Computed values

crystal, system, method, remark, shortest Mg–Cu interatomic distance involving the solute [Å], Bader charge of the Mg solute [e], V_Voronoi of the Mg solute [Å³]
Mg at the fcc Cu Σ17(410)[001] symmetric tilt grain boundary, "lowest-energy site, one solute atom per 0.79 nm²", DFT (r2SCAN), -, 2.68, 1.60, 15.4
Mg solute atom at a CSL interface of Cu(111) and Ti(0001), "preferred site, one solute per 0.66 nm², interface cell of 4:3 surface cells, relative rotation 30°, strain applied to Ti -0.6% and -0.6%", DFT (r2SCAN), "an idealized interface, with no sites tried inside the Ti", 2.55, 1.58, 12.3